{"compound": "α-AlF3(11-20) slab", "system": "ligand transfer F* + Hacac → acac* + HF, which hands acac to a top Al atom (originally bonded to 5 F), A = 1.39 nm² per surface cell", "method": "rev-vdW-DF2//r2SCAN+rVV10", "remark": "r2SCAN+rVV10 missed its lab check on barriers; a lower path may exist; the product has a lower form; the saddle may be that of another motion", "effective barrier including desorption, defined as the largest rise from any state to a later state [eV]": 1.45}
{"compound": "amorphous SiO2 with a surface OH density of 4.1 nm⁻²", "system": "reaction O-H* + SiH3(NiPr2) → O-SiH2(NiPr2)* + H2 (first ligand exchange), lateral cell size 1.45 nm²", "method": "HSE06-D3(BJ)//r2SCAN+rVV10 with a CCSD(T) cluster correction", "remark": "r2SCAN+rVV10 missed its lab check on barriers; includes a rearrangement after desorption; one patch of a glass that a learned potential made", "overall barrier for reaction and desorption, taken as the largest uphill energy difference from any earlier to any later state [eV]": 1.81}
{"compound": "hydroxyl-covered α-Al2O3(0001) surface bearing 15.3 bridging OH groups nm⁻²", "system": "reaction O-H* + VOCl3 → O-VOCl2* + HCl (first ligand exchange), lateral cell area of 1.37 nm²", "method": "rev-vdW-DF2//r2SCAN+rVV10", "remark": "r2SCAN+rVV10 missed its lab check on barriers; a higher saddle may lie on the way; the path ends above the lowest product, and the step's own rise may be far lower; the saddle covers only a later part of the step", "energetic span of the reaction path, desorption included (largest rise from any state to a later one) [eV]": 0.57}
{"compound": "AlN(10-10), with one F on each top Al and one H on each top N", "system": "etch step *Al + *NH2 + HBr(g) → *Al-Br + NH3(g) (HBr turning NH2 into NH3; once the site has reacted with 1 HBr), 0.93 nm² cell", "method": "RPBE//r2SCAN+rVV10", "remark": "not checked against measurements; a higher saddle may lie on the way; a lower path may exist; includes a rearrangement after desorption; includes the relief of any strain from the step before; the reference surface relaxed to a lower form; the saddle covers only a later part of the step", "overall reaction barrier, taken as the greatest climb from any state to a later one on the energy profile including desorption [eV]": 3.26}
{"compound": "hydroxylated monoclinic ZrO2(-111) with 2.3 terminal OH, 2.3 bridging OH and 2.3 H2O per nm²", "system": "reaction O-H* + SiH3(NiPr2) → O-SiH3* + HNiPr2 (first ligand exchange), lateral cell area of 1.33 nm²", "method": "rev-vdW-DF2//r2SCAN+rVV10", "remark": "r2SCAN+rVV10 missed its lab check on barriers; other bonds change too; the path ends above the lowest product, and the step's own rise may be far lower", "energetic span of the reaction path, desorption included (largest rise from any state to a later one) [eV]": 0.90}
{"compound": "Ru(10-10) with 4.4 F per nm² on its terrace", "system": "etch step *RuF2 + *F → RuF3(g) (the Ru is an adatom, and takes F from the terrace), 0.92 nm² cell", "method": "r2SCAN+rVV10", "remark": "not checked against measurements; r2SCAN+rVV10's magnetism here may be an artefact; the open-shell product is less sure", "effective barrier including desorption, defined as the largest rise from any state to a later state [eV]": 4.73}